Computed values

CaLaIrCu (Amm2) | r²SCAN | Fermi-level density of states: 0.52 per eV per atom
Ho6Co2Al (Immm) | r²SCAN | Fermi-level density of states: 0.63 per eV per atom
Y3ScAl8 (P3m1) | r²SCAN | Fermi-level density of states: 0.57 per eV per atom
Y3Rh6Si5 (Pmmn) | r²SCAN | Fermi-level density of states: 0.37 per eV per atom
Mn5NiRh4 (P4/mmm) | r²SCAN | Fermi-level density of states: 0.65 per eV per atom
Sr2Ir4ZnGe3 (P-4m2) | r²SCAN | Fermi-level density of states: 0.34 per eV per atom
Au8Zn2Si (Immm) | r²SCAN | Fermi-level density of states: 0.29 per eV per atom
Ca3IrGe3 (Cmcm) | r²SCAN | Fermi-level density of states: 0.42 per eV per atom